Computed values

Formula & Space group & Case & Functional & Remark & Result \\
\hline
SrAg$_2$Te$_2$ (strontium silver telluride) & P-3m1 & - & DFT (LDA) & - & mean atomic volume 27.0 Å³ per atom \\
intermetallic TaMo$_6$ & R-3m & +2% biaxial strain in the (0001) plane & DFT (r2SCAN) & without LO-TO splitting & highest Γ-point phonon frequency 240 cm-1 \\